Calculated properties

Q: What does PBEsol ΔSCF on r²SCAN+rVV10 geometries give for an O atom (in CrHO3; bonded to H and Cr; accepting an H bond from O, donating an H bond to O) of the adsorbed product of the step O-CrO2Cl* + H2O → O-CrO2(OH)* + HCl (earlier: CrO2Cl2 binds at O-H and loses Cl as HCl) on (101)-oriented α-cristobalite SiO2 with a single-silanol surface concentration of 4.9 × 10¹⁴ cm⁻² (0.61 nm⁻² coverage) (remark: its lab check passed, but had no case like this; the product may have lower forms; less sure, as electrons probably drifted into a level that the hole pulls down)?
A: The O 1s BE (vs. E_vac of the adsorbate-free surface, one-point calibration to experiment) is 537.85 eV and the O 1s binding energy shift relative to the substrate peak is -0.09 eV.

Task: estimate the HSE06 ΔSCF on r²SCAN+rVV10 geometries result for a surface O atom (bonded to 2 Ta, and to Zr of the adsorbate; 1.6 Å below the adsorbate-free surface's top heavy atom) beside the adsorbed product of the step O-H* + Zr(NEtMe)4 → O-Zr(NEtMe)3* + HNEtMe on amorphous Ta2O5 surface at a coverage of 4.7 OH per nm² (0.79 nm⁻² coverage) (remark: its lab check passed, but had no case like this; one small patch, and a learned potential made the glass; the surface is metastable, as it has a lower form; the product may have lower forms).
Answer: O 1s BE (vs. E_vac of the adsorbate-free surface, one-point calibration to experiment) 535.04 eV and O 1s binding energy shift relative to the substrate peak -0.28 eV

Q: What does RPBE ΔSCF on r²SCAN+rVV10 geometries give for an O atom (bonded to S) of intact adsorbed MeSO3H on bare W(110) (coverage 0.88 per nm²) (remark: its lab check passed, but had no case like this; at best metastable, as a reacted form is lower; a charge-transfer final state, so the main line may lie higher)?
A: The O 1s binding energy (referenced to the Fermi level, calibrated to one measured line) is 532.51 eV.

Task: estimate the r²SCAN ΔSCF on r²SCAN+rVV10 geometries result for a surface O atom (bonded to 2 Al, and to Ti of the adsorbate; level with the adsorbate-free surface's top heavy atom; one of 2 alike) beside the adsorbed product of the step O-H* + O-TiCl3* → (O)2TiCl2* + HCl (earlier: TiCl4 binds at O-H and loses Cl as HCl) on hydroxylated α-Al2O3(0001) (15.3 bridging OH/nm²) (0.73 nm⁻² coverage) (remark: its lab check passed, but had no case like this; the product may have lower forms).
Answer: O 1s BE (vs. E_vac of the adsorbate-free surface, one-point calibration to experiment) 534.32 eV, O 1s binding energy shift relative to the substrate peak 0.08 eV, O 1s XPS shift due to initial-state effects, measured from the substrate's own peak 0.58 eV and relaxation contribution to the O 1s chemical shift with respect to the substrate peak -0.50 eV

Task: estimate the HSE06 ΔSCF on r²SCAN+rVV10 geometries result for a surface O atom (bonded to 2 Hf, and to Hf of the adsorbate; 0.2 Å below the adsorbate-free surface's top heavy atom) beside intact adsorbed Hf(NMe2)4 on fluorinated m-HfO2(001) with 7.6 bridging F/nm² (0.95 nm⁻² coverage) (remark: its lab check passed, but had no case like this; one of several forms of this termination; the surface is metastable, as it has a lower form).
Answer: O 1s BE (vs. E_vac of the adsorbate-free surface, one-point calibration to experiment) 536.23 eV and O 1s binding energy shift relative to the substrate peak -0.25 eV

Q: What does PBEsol ΔSCF on r²SCAN+rVV10 geometries give for a surface O atom (bonded to Zn, and to Si of the adsorbate; accepting 2 H bonds from O; 0.1 Å above the adsorbate-free surface's top heavy atom) beside the adsorbed product of the step O-H* + SiH2(NEt2)2 → O-SiH2(NEt2)* + HNEt2 on hydroxylated wurtzite-phase ZnO(10-10) carrying 3.0 terminal and 3.0 bridging OH with 3.0 co-adsorbed H2O per nm² (0.75 nm⁻² coverage) (remark: its lab check passed, but had no case like this; the product may have lower forms)?
A: The O 1s BE (vs. E_vac of the adsorbate-free surface, one-point calibration to experiment) is 535.32 eV and the O 1s binding energy shift relative to the substrate peak is 0.27 eV.

Q: What does r²SCAN ΔSCF on r²SCAN+rVV10 geometries give for a surface O atom (bonded to H and 2 Ti; donating an H bond to Br; 1.2 Å below the adsorbate-free surface's top heavy atom) beside reacted HBr (split into Br (on Ti) and H (on O)) on chlorinated rutile TiO2(110), with 2.6 terminal Cl and 2.6 bridging Cl per nm² (0.87 nm⁻² coverage) (remark: its lab check passed, but had no case like this; other products may be lower)?
A: The O 1s BE (vs. E_vac of the adsorbate-free surface, one-point calibration to experiment) is 537.71 eV, the O 1s binding energy shift relative to the substrate peak is 1.13 eV, the O 1s XPS shift due to initial-state effects, measured from the substrate's own peak is 0.24 eV and the relaxation contribution to the O 1s chemical shift with respect to the substrate peak is 0.89 eV.

Task: estimate the PBEsol ΔSCF on r²SCAN+rVV10 geometries result for an O atom (bonded to C, and to Ga of the surface) of intact adsorbed Mo(CO)6 on bare GaN(10-10) surface (1.01 nm⁻² coverage) (remark: its lab check passed, but had no case like this).
Answer: O 1s BE (vs. E_vac of the adsorbate-free surface, one-point calibration to experiment) 536.97 eV

Task: estimate the r²SCAN ΔSCF on r²SCAN+rVV10 geometries result for an O atom (in C9H9O3Ru; bonded to C; O-C 1.14 Å) of the adsorbed product of the step Ru(dmbd)(CO)3 → C9H9O3Ru* + H* (Ru(dmbd)(CO)3 dissociates at a C-H bond of one of the diene's methyls; dmbd = 2,3-dimethylbutadiene) on 0.25 ML O(fcc)/Pt(111)-(2×2) (0.94 nm⁻² coverage) (remark: its lab check passed, but had no case like this; the program warned about the relaxation's electronic state; the product may have lower forms).
Answer: O 1s binding energy (referenced to the Fermi level, calibrated to one measured line) 532.65 eV

Task: estimate the PBEsol ΔSCF on r²SCAN+rVV10 geometries result for a surface O atom (bonded to 3 Zr, and to Hf of the adsorbate; 1.7 Å below the adsorbate-free surface's top heavy atom) beside the adsorbed product of the step O-H* + Hf(NEtMe)4 → O-Hf(NEtMe)3* + HNEtMe on hydroxyl-terminated monoclinic ZrO2 (-111) (terminal OH: 2.3 nm⁻², bridging OH: 2.3 nm⁻², H2O: 2.3 nm⁻²) (0.75 nm⁻² coverage) (remark: its lab check passed, but had no case like this; the product may have lower forms).
Answer: O 1s BE (vs. E_vac of the adsorbate-free surface, one-point calibration to experiment) 534.64 eV and O 1s binding energy shift relative to the substrate peak -0.01 eV

Task: estimate the RPBE ΔSCF on r²SCAN+rVV10 geometries result for an O atom (bonded to S, and to Ti of the surface; one of 2 alike) of intact adsorbed SO2 on bare TiN(100) (coverage 0.86 per nm²) (remark: its lab check passed, but had no case like this).
Answer: O 1s binding energy (referenced to the Fermi level, calibrated to one measured line) 530.83 eV

Q: What does r²SCAN ΔSCF on r²SCAN+rVV10 geometries give for a surface O atom (bonded to 2 Ga, and to Si of the adsorbate; level with the adsorbate-free surface's top heavy atom) beside reacted SiH4 (split into SiH3 (on O) and H (on Ga)) on bare (010) β-Ga2O3 (0.73 nm⁻² coverage) (remark: its lab check passed, but had no case like this; the surface is metastable, as it has a lower form; other products may be lower)?
A: The O 1s BE (vs. E_vac of the adsorbate-free surface, one-point calibration to experiment) is 537.41 eV, the O 1s binding energy shift relative to the substrate peak is 1.07 eV, the O 1s XPS shift due to initial-state effects, measured from the substrate's own peak is 0.68 eV and the relaxation contribution to the O 1s chemical shift with respect to the substrate peak is 0.39 eV.

Task: estimate the r²SCAN ΔSCF on r²SCAN+rVV10 geometries result for an O atom (bonded to 3 Ta of the surface; one of 4 alike) of reacted RuO4 (split into Ru (on Ta) and 4 × O (on Ta)) on bare θ-TaN(0001), ending in Ta (coverage 1.12 per nm²) (remark: its lab check passed, but had no case like this; the surface is metastable, as it has a lower form; other products may be lower).
Answer: O 1s binding energy (referenced to the Fermi level, calibrated to one measured line) 530.46 eV

Task: estimate the PBEsol ΔSCF on r²SCAN+rVV10 geometries result for an O atom (bonded to Mo) of intact adsorbed MoOCl4 on bare Ge(100) in the p(2×2) buckled-dimer reconstruction (0.78 nm⁻² coverage) (remark: its lab check passed, but had no case like this; at best metastable, as a reacted form is lower; less sure, as electrons probably drifted into a level that the hole pulls down).
Answer: O 1s BE (vs. E_vac of the adsorbate-free surface, one-point calibration to experiment) 536.66 eV

Q: What does r²SCAN ΔSCF on r²SCAN+rVV10 geometries give for a surface O atom (bonded to Cu, and to C and Ga of the adsorbate; 1.1 Å above the adsorbate-free surface's top heavy atom) beside reacted GaMe3 (split into C2H6Ga (on O) and CH3O (with O from the slab, with no bond to the surface)) on bare Cu2O(111) surface (0.81 nm⁻² coverage) (remark: its lab check passed, but had no case like this; another termination may be more stable; the surface is metastable, as it has a lower form; includes a rearrangement of the slab; other products may be lower)?
A: The O 1s BE (vs. E_vac of the adsorbate-free surface, one-point calibration to experiment) is 536.55 eV, the O 1s binding energy shift relative to the substrate peak is 0.82 eV, the O 1s XPS shift due to initial-state effects, measured from the substrate's own peak is -0.46 eV and the relaxation contribution to the O 1s chemical shift with respect to the substrate peak is 1.28 eV.

Task: estimate the PBEsol ΔSCF on r²SCAN+rVV10 geometries result for an O atom (in C6H5CoO; bonded to C) of the adsorbed product of the step CoCp(CO)2 → Co(C5H5)(CO)* + CO* on bare (111)-oriented aluminum surface (0.91 nm⁻² coverage) (remark: its lab check passed, but had no case like this; the product may have lower forms).
Answer: O 1s binding energy (referenced to the Fermi level, calibrated to one measured line) 532.47 eV

Q: What does PBEsol ΔSCF on r²SCAN+rVV10 geometries give for an O atom (in C6H5CoO; bonded to C, and to Cu of the surface) of the adsorbed product of the step CoCp(CO)2 → Co(C5H5)(CO)* + CO* on bare (100)-oriented copper surface (0.99 nm⁻² coverage) (remark: its lab check passed, but had no case like this; the product may have lower forms)?
A: The O 1s binding energy (referenced to the Fermi level, calibrated to one measured line) is 531.55 eV.

Task: estimate the LAK ΔSCF on r²SCAN geometries result for an O atom (bonded to 1 Ti at 1.92 Å and 2 Zr at 2.00 to 2.06 Å; 2.5 Å from the defect's centre; 1.9 Å into the orthorhombic Hf0.5Zr0.5O2 from the electrode's outer plane that the polarization points away from) at interstitial N (1.4 Å outside the electrode's outer plane that the polarization points away from) in a stack of orthorhombic Hf0.5Zr0.5O2 between TiN(111) electrodes with 5.6 more O per nm² (remark: atoms' shifts narrowly missed their lab check; one small model of the interface; the oxide has a head-to-head domain wall; includes a wider rearrangement of the stack; atoms move off their sites; the oxide's binding energies are probably too high).
Answer: O 1s BE (vs. EF, calibrated to one measured line) 530.03 eV

Q: What does r²SCAN ΔSCF on r²SCAN+rVV10 geometries give for an O atom (bonded to C; one of 2 alike) of intact adsorbed dicobalt hexacarbonyl tert-butylacetylene on clean C54 TiSi2(001) surface (0.64 nm⁻² coverage) (remark: its lab check passed, but had no case like this; the thin slab distorts; the surface is metastable, as it has a lower form; partly dissociated, with a bond stretched by over 18%; a charge-transfer final state, so the main line may lie higher)?
A: The O 1s binding energy (referenced to the Fermi level, calibrated to one measured line) is 532.85 eV.

Task: estimate the RPBE ΔSCF on r²SCAN+rVV10 geometries result for an O atom (bonded to H and C, and to Ru of the surface) of intact adsorbed tBuOH on bare (0001)-oriented ruthenium surface (0.99 nm⁻² coverage) (remark: its lab check passed, but had no case like this).
Answer: O 1s binding energy (referenced to the Fermi level, calibrated to one measured line) 532.71 eV

Task: estimate the PBEsol ΔSCF on r²SCAN+rVV10 geometries result for an O atom (in HO2; bonded to H and O; donating an H bond to N) of reacted O2 (turned into HO2 (with H from the slab, on Si)) on β-Si3N4(0001) with 6.0 Si-H and 6.0 NH per nm² (0.67 nm⁻² coverage) (remark: its lab check passed, but had no case like this; other products may be lower; less sure, as electrons probably drifted into a level that the hole pulls down).
Answer: O 1s BE (vs. E_vac of the adsorbate-free surface, one-point calibration to experiment) 537.41 eV

Task: estimate the HSE06 ΔSCF on r²SCAN+rVV10 geometries result for a surface O atom (bonded to H and 3 In; 0.1 Å above the adsorbate-free surface's top heavy atom) beside reacted H2O2 (split into HO2 (on In) and H (on O)) on C-type (bixbyite) In2O3(111) without adsorbates (0.56 nm⁻² coverage) (remark: other products may be lower).
Answer: O 1s BE (vs. E_vac of the adsorbate-free surface, one-point calibration to experiment) 537.10 eV and O 1s binding energy shift relative to the substrate peak 2.20 eV